ordered Sn0.5Ge0.5O2 [Pmn21], neutral vacant Ge site (Va_Ge), 24-atom simulation cell, with respect to the elemental phases by MACE-MPA-0+D3(BJ) (machine-learned potential) => defect formation energy 10.86 eV
ordered W0.5Mo0.5N [P3m1], neutral Mo-on-W antisite defect (Mo_W), referenced to the elemental phases, 36 atoms per supercell, biaxial ε∥ = +1% in (0001) by PET-OMAD-S (machine-learned potential) => defect formation energy -0.45 eV
Ga2NAs [P3m1], neutral vacant As site (Va_As), 36-atom simulation cell, with respect to the elemental phases by DFT (PBE) (remark: doubtful: it includes the strain energy of another functional's geometry) => defect formation energy -0.27 eV
ZrNb2 [Fd-3m], neutral vacant Nb site (Va_Nb), zirconium-rich, 24 atoms/cell by MACE-MPA-0 (machine-learned potential) => defect formation energy 1.93 eV
ordered Sn0.5Si0.5O2 [Cmmm], neutral vacant O site (Va_O) (3-fold site), biaxially strained by +0.8% in the (001) plane (tetragonal {001}), cell of 24 atoms, relative to the elemental phases by DFT (PBEsol) => defect formation energy 3.76 eV
InSbSe3, neutral vacant Se site (Va_Se) (next to 4 In and 2 Sb) in a sheet, 20-atom simulation cell, with respect to the elemental phases by PET-OMat-S (machine-learned potential) => defect formation energy 1.57 eV
Ga6As5Sb [P1], neutral vacant As site (Va_As) (site 1 of 5), 24-atom simulation cell, with respect to the elemental phases by DFT (PBEsol) => defect formation energy 2.64 eV
Ga2Al2N3As [Cm], neutral N self-interstitial (N_i), 32-atom simulation cell, with respect to the elemental phases by DFT (PBE) => defect formation energy 1.88 eV
Mg2Pd3O8 [P63mc], neutral vacant O site (Va_O) (next to 3 Pd), 26-atom simulation cell, with respect to the elemental phases by DFT-LDA (remark: doubtful: it includes the strain energy of another functional's geometry) => defect formation energy 2.24 eV
ordered ZrS1.5Se0.5 [P3m1], neutral Se-on-S antisite defect (Se_S) (site 3 of 3), 54-atom simulation cell, with respect to the elemental phases by r²SCAN+D3(BJ) => defect formation energy 0.50 eV
Ga2PAs [F-43m], neutral P-on-Ga antisite (next to 4 P), 32-atom cell, from the pure elements by SevenNet-l3i5 (machine-learned potential) => defect formation energy 2.25 eV
ordered Si0.5Ge0.5 [Cm], neutral vacant Si site (Va_Si) (site 5 of 5), silicon-rich, 30 atoms/cell by DFT (PBE) (remark: doubtful: it includes the strain energy of another functional's geometry) => defect formation energy 2.19 eV
Ba2Pd7Hg3O14 [C2/m], neutral B interstitial defect (B_i), 26-atom simulation cell, with respect to the elemental phases by DFT (PBE) => defect formation energy -1.55 eV
TiTaSi2 [P-6m2], neutral vacant Ta site (Va_Ta), 36-atom simulation cell, with respect to the elemental phases by r²SCAN+D3(BJ) (remark: doubtful: it includes the strain energy of another functional's geometry) => defect formation energy 2.21 eV
Cd2TiSnO6 [R3], neutral vacant Cd site (Va_Cd) (site 1 of 2), 40-atom simulation cell, with respect to the elemental phases by SevenNet-l3i5 (machine-learned potential) => defect formation energy 3.96 eV
ordered InAs0.5Sb0.5 [R3m], neutral In-on-As antisite defect (In_As) (site 1 of 2), 32-atom simulation cell, with respect to the elemental phases by DFT (PBEsol) => defect formation energy 1.59 eV